When Ta(NMe2)5 adsorbed on Ru(0001), with a full layer of H in fcc hollows (coverage 0.99 per nm², intact) is calculated with r2SCAN+rVV10 (remark: at best metastable, as a reacted form is lower in r2SCAN+rVV10), the shortest nonbonded distance from adsorbate H to surface Ru is 2.88 Å and the largest change in Ta-N bond length on adsorption is 0.016 Å.